Simulation summary

Crystal & Functional & Computed band gap [eV] \\
\hline
corundum-type Ta$_{2}$Mg$_{4}$O$_{9}$ & GGA-PBE & 4.26 \\